Calculated properties

tetragonal Ti$_2$AgCd in #99 by DFT-r2SCAN → density 7.34 g/cm³, energy above competing phases 7 meV/atom, cohesive energy 3.39 eV/atom, states at Fermi level 0.57 per eV per atom
monoclinic Tl$_3$CrSe$_3$ in #11 by DFT-HSE06 → calculated least direct gap 0.81 eV
hexagonal Zr$_3$Nb$_2$Ge$_3$ in #193 by DFT-r2SCAN → formation energy -0.80 eV per atom
trigonal Ga$_2$AlSe$_3$ in #162, compare: mixture by RPBE → volume in RPBE 32.70 Å³ per atom, formation energy in RPBE -0.622 eV per atom
hexagonal perovskite Ba$_5$Ta$_4$O$_{15}$(0001) surface by DFT-r2SCAN → surface energy 0.69 J/m²
LiBaZnInF6 in F-43m by G0W0 from r2SCAN (with r2SCAN's spin-orbit coupling added) → calculated least direct gap by G0W0 with spin-orbit coupling 6.69 eV, calculated excess of the least direct gap over the band gap by G0W0 with spin-orbit coupling 0.35 eV
pyrochlore bismuth ruthenium oxide by DFT-PBEsol → density 9.03 g/cm³, states at Fermi level 0.16 per eV per atom
orthorhombic Ti$_2$Ta$_2$O$_9$ in #65 by r2SCAN+U → calculated least direct gap 2.77 eV
tetragonal Ca$_4$Sb$_2$Te(211) surface in #122 by r2SCAN+rVV10 → surface energy 0.80 J/m²
orthorhombic AgMgPS$_4$ in #33 by r2SCAN+rVV10 → density 3.21 g/cm³, energy above competing phases 56 meV/atom, cohesive energy 3.61 eV/atom
tetragonal NbMo$_7$(113) surface in #123 by DFT-r2SCAN → surface energy 3.22 J/m²
tetragonal Hf$_3$Au$_4$Sn$_4$ in #121 by DFT-HSE06 → calculated least direct gap 1.29 eV, calculated band gap with spin-orbit coupling 0.60 eV
Li4Sc3Zr7Ir8Cu3Sn6Sb4 in Cm, (201) surface by DFT-r2SCAN (remark: may be polar) → surface energy 1.57 J/m²
KLaAu2Sb2 in P63/mmc by DFT-r2SCAN → formation energy -0.87 eV per atom
tetragonal AlTaO$_4$ (aluminum orthotantalate) in #109 by r2SCAN+rVV10, averaged at 300 K → mean hole mass 1.76 mₑ
monoclinic Ca$_4$ScGaAl$_2$O$_{10}$ in #14 by DFT-HSE06 → calculated band gap 4.68 eV
orthorhombic ScC (scandium monocarbide) in #62, (001) face by DFT-r2SCAN → surface energy 2.00 J/m²
triclinic CsSnTe$_2$ in #2 by r2SCAN+rVV10 → shear modulus 5 GPa, Young's modulus 13 GPa
triclinic Ca$_{15}$Ti$_{15}$Tc$_2$O$_{48}$(010) surface in #1 by DFT-r2SCAN (remark: may be polar) → surface energy 1.13 J/m²
monoclinic AuCrTe$_4$ in #14 by DFT-r2SCAN → shear modulus 24 GPa, Young's modulus 62 GPa
tetragonal TlSe$_2$(211) surface in #140 by DFT-r2SCAN → surface energy 0.21 J/m²
monoclinic Bi$_2$MgS$_4$ in #12 by DFT-HSE06 → formation energy -0.72 eV per atom
tetragonal RhPdCu$_2$Sn$_8$Sb$_4$(001) surface in #139 by DFT-r2SCAN → surface energy 0.25 J/m²
triclinic Sr$_2$MnGe$_3$(PO$_4$)$_6$ in #2, compare: mixture by LDA against the same mixture relaxed again → energy in LDA above the mixture of its competing phases 30 meV per atom
Hf2Sn2N in P-3m1 by DFT-r2SCAN → density 10.01 g/cm³, energy above competing phases 169 meV/atom, cohesive energy 5.59 eV/atom, states at Fermi level 0.33 per eV per atom
rhombohedral Pt$_2$Nb$_{14}$N$_{13}$ in #166 by DFT-r2SCAN → net magnetic moment 0.00 μB per atom
AgCuReCl6 in R-3 by r2SCAN+rVV10 → bulk modulus 26 GPa
rhombohedral Sm$_2$SnSb(10$\bar{1}$1) surface in #166 by DFT-r2SCAN → surface energy 0.82 J/m²
rhombohedral Ti$_2$MoTe$_2$S$_4$ in #166 by r2SCAN+rVV10 → shear modulus 29 GPa, Young's modulus 70 GPa
triclinic La$_3$MnW$_5$ReO$_{24}$ in #1 by DFT-HSE06 → calculated least direct gap 3.48 eV
half-Heusler ScAuSn by DFT-PBEsol → bulk modulus 102 GPa
trigonal PtTi$_4$Te$_8$ in #164 by DFT-r2SCAN → largest atomic moment 0.57 μB, magnetisation 0.00 T, size of the spin polarisation at Fermi level 0.00 %, lead of parallel spins over the best other order -9 meV per magnetic atom